Simulation summary

With r²SCAN+rVV10, we obtain for an As_2O≡Ga• centre near the interface of Al$_2$O$_3$ on cation-terminated In$_{0.5}$Ga$_{0.5}$As(001) (0.5 Å into the In0.5Ga0.5As from interface 2, the lower cation-terminated (001) face of In0.5Ga0.5As against Al2O3, total charge 0, reaction: Ga-F + H2O → Ga-OH + HF) (remark: one path at one site in one model; an end point may not be fully relaxed; the path dips below its start; not checked against measurements) an initial state (IS) energy with the noninteracting neutral passivated defect and H$_2$O gas molecule as the reference of -0.08 eV. With RPBE, we obtain for dangling bond on a germanium atom with two Ge and one O nearest neighbors, in the vicinity of the GeO$_2$/Ge(001) interface (0.9 Å into the Ge from interface 1, total charge 0, reaction: among the atoms of Ge-Cl + H2O, a step that breaks Ge-Cl and O-H and forms Ge-O, Ge-Cl, Ge-O and O-H) (remark: one path at one site in one model; may include a change elsewhere in the stack; not checked against measurements) an initial state (IS) energy with the noninteracting neutral passivated defect and H$_2$O gas molecule as the reference of 0.38 eV and a final-state energy E$_{FS}$ measured from the neutral passivated site and gas-phase H$_2$O at infinite separation of 0.20 eV. Calculations on a Ge dangling bond (backed by two Ge and one Si) near the interface of SiO2 on relaxed Si0.25Ge0.75(001) (0.5 Å into the Si0.25Ge0.75 from interface 2, total charge 0, reaction: Ge-H + H2O → Ge-OH + H2) with HSE06 (remark: one path at one site in one model; not checked against measurements) yield an initial state (IS) energy with the noninteracting neutral passivated defect and H$_2$O gas molecule as the reference of -0.04 eV and a transition-state energy E$_{TS}$ referenced to the isolated neutral passivated dangling bond and H$_2$O(g) of 1.94 eV. With r²SCAN+rVV10, we obtain for a Si₂Ge≡Ge• centre near the SiO$_2$/relaxed Si$_{0.5}$Ge$_{0.5}$(001) interface (1.4 Å into the Si0.5Ge0.5 from interface 1, total charge 0, reaction: Ge-Cl + H2O → Ge-OH + HCl) (remark: one path at one site in one model; an end point may not be fully relaxed; not checked against measurements) an initial state (IS) energy with the noninteracting neutral passivated defect and H$_2$O gas molecule as the reference of -0.18 eV and a final-state energy E$_{FS}$ measured from the neutral passivated site and gas-phase H$_2$O at infinite separation of 0.59 eV. Calculations on a threefold-coordinated Ge atom with one dangling bond and three Ge neighbours, near the interface between HfO$_2$ and Ge(001) (0.7 Å into the Ge from interface 2, the lower (001) face of Ge against HfO2, total charge 0, reaction: Ge-H + H2O → Ge-OH + H2) with RPBE (remark: one path at one site in one model; may include a change elsewhere in the stack; not checked against measurements) yield an initial state (IS) energy with the noninteracting neutral passivated defect and H$_2$O gas molecule as the reference of 0.75 eV, a transition-state energy E$_{TS}$ referenced to the isolated neutral passivated dangling bond and H$_2$O(g) of 1.81 eV and a final-state energy E$_{FS}$ measured from the neutral passivated site and gas-phase H$_2$O at infinite separation of 0.02 eV. Calculations on a Ga dangling bond (backed by three N) near the interface of Al2O3 on Al0.25Ga0.75N(0001) (0.9 Å into the Al0.25Ga0.75N from interface 1, the Ga face, (0001), of Al0.25Ga0.75N against Al2O3, total charge 0, reaction: among the atoms of Ga-F + H2O, a step that breaks Ga-F, O-Al, Al-F and O-H and forms O-H, Al-O and Al-F) with HSE06 (remark: one path at one site in one model; the reactants have a lower arrangement; not checked against measurements) yield an initial state (IS) energy with the noninteracting neutral passivated defect and H$_2$O gas molecule as the reference of 0.70 eV.